According to r2SCAN, Ti5FeSb2 (space group I4/mcm) has a shortest Fe–Fe distance of 2.55 angstrom, a shortest Ti–Ti distance of 2.55 angstrom, a Ti–Fe nearest-neighbor distance of 2.62 angstrom and a Ti–Sb nearest-neighbor distance of 2.73 angstrom.